formula	symmetry	case	method	result
TaSiC₂	No. 160	-	PET-MAD-S 1.6 (machine-learned potential)	elastic stiffness c44 78.96 GPa; Hill-averaged Poisson ratio 0.279; longitudinal wave speed cL in a polycrystal 6.648 km s⁻¹; aggregate shear-wave velocity VS 3.679 km s⁻¹; Debye characteristic temperature from elastic data 529.9 K
SnGe6Pb	P3m1	+2.25% biaxial strain in the (0001) plane	r²SCAN	density of states within about 0.2 eV of the Fermi energy 0.072 states/eV per atom; mean biaxial stress (tension positive) 2.700 GPa